Calculated properties

SrScAu2Zn2 [C2/m, #12] by r²SCAN → bulk modulus 69 GPa
Ag6CuPt7 [Amm2] by MACE-MPA-0 (machine-learned potential) → bulk modulus 141 GPa
ZrNb3Ta2Au4 [Amm2, #38] by PET-MAD-S 1.6 (machine-learned potential) → bulk modulus 148 GPa
ordered BaSr0.25Ca0.75Bi [I-42m, #121] by GGA-PBEsol → bulk modulus 26 GPa